DFT-PBEsol predicts that Cu3CS4 [I-42m] (+0.5% uniaxial strain along [001]) (remark: doubtful: the average over energy may be far from the value at the Fermi level itself, and can even change the other way) has a density of states within about 0.2 eV of the Fermi level of 0.615 states/eV per atom.

TM predicts that MgHfYAg [P4mm] (on the lattice of MgHfZrAg) has a reflectance at 589 nm of 62.86 %, a refractive index at 589 nm of 2.809, an extinction coefficient at 589 nm of 3.968, a refractive index at 193 nm of 1.098 and an extinction coefficient at 193 nm of 1.819.